First-principles data

The band of the Si-O stretch of O bonded to Hf and Si (mixed with the Hf-O stretch of O bonded to Hf and Si; one mode per cell) at the reacting site after the step O-H* + HfI4 → O-HfI3* + HI on (101) surface of α-cristobalite SiO₂ with 4.9 Q³ silanols/nm² (A_cell = 1.6 nm²) was studied in HSE06-D3(BJ) (remark: the product may have lower forms), where its mean length of the stretching bonds equals 1.619 Å.